DFT results

## InGaZnO4 in the amorphous state, O atom (bonded to 2 In and 1 Ga; to 3 In and 1 Ga without the defect; 2.91 Å from the defect) at interstitial H (charge -1; as a hydroxyl; nearest metals Zn at 2.4 Å, Ga at 2.6 Å, In at 2.6 Å, In at 2.9 Å and Zn at 3.2 Å)
r²SCAN results
remark: not checked against measurements; a learned potential made the glass; it may ionize in a larger cell; metals trap two of the electrons, and in HSE06 such forms are almost never as stable as charge +1; includes a lasting rearrangement of the glass; without the cell's charged background, about 0.2 eV higher per unit of positive charge; with the core hole its sign may differ
ΔE_B(O 1s, initial state) with respect to the pristine-film O average: -0.74 eV
defect-induced initial-state shift in the O 1s binding energy of the same atom: -0.93 eV